formula  symmetry  system  functional  result  experiment
CuBeBr3  #17  -  HSE06  theoretical band gap Eg 3.50 eV  -
theta-copper dialuminide  -  (110)-oriented surface  r2SCAN  specific surface energy 1.17 J/m^2  -
MgAu8  #12  -  r2SCAN  cell volume per atom 17.5 Å³ per atom  -
indium trihydroxide  #161  -  r2SCAN  enthalpy of formation -1.33 eV/atom  In(OH)3 (Im-3): formation enthalpy = -895 kJ/mol, or -1.33 eV/atom (298 K)